Simulation summary

β-Ga2O3 (C2/m, monoclinic), complex of Al replacing Ga and Sn replacing Ga (Al_Ga–Sn_Ga), charge +1, on the Ga site with 6 O at 1.94 to 2.07 Å
functional: DFT-r2SCAN
remark: such values missed their lab check
initial-state O 1s core-level shift (CLS, binding-energy scale) from pristine bulk for one atom in the shell 3.2 Å from the defect center, higher in value of the shell's 2 site classes: 0.22 eV
O 1s binding energy shift from the defect-free crystal in the initial-state approximation, for one atom 3.4 Å from the defect centre (lower value of 2 site types at this distance): 0.71 eV
initial-state O 1s core-level shift (CLS, binding-energy scale) from pristine bulk for one atom in the shell 3.4 Å from the defect center, higher in value of the shell's 2 site classes: 0.78 eV

4H-SiC, complex of Al replacing Si and Mg replacing Si (Al_Si–Mg_Si), 4H polytype, charge -1, spin 1, on the hexagonal site of Si and the quasi-cubic site of Si, about Cs symmetry, nucleus: C with 3 Si at 1.82 to 1.84 Å and 1 Mg at 2.08 Å, 3.4 Å from the atom with the most spin, mean of 2 alike
functional: r²SCAN on HSE06 geometries
spin density integrated over the atom's Voronoi cell: 0.114 electrons